First-principles data

Formula; Symmetry; Case; Functional; Remark; Weakest principal component of the vanadium-51 hyperfine coupling [MHz]; Second-strongest principal component of the vanadium-51 hyperfine coupling [MHz]; A(⁵¹V) principal value (largest in magnitude) [MHz]; Core spin-polarization contribution to A_iso(⁵¹V) [MHz]
β-gallia; C2/m, monoclinic; substitutional vanadium on the gallium site, charge 0, spin 1, on the Ga site with 6 O at a mean 2.00 Å, about Cs symmetry, nucleus: V with 6 O at 1.95 to 2.09 Å, part of the defect and with the most spin; HSE06; "transition-metal guests' couplings missed their lab check; the orbital term is left out, and may be large"; -59.9; -143; -174; -239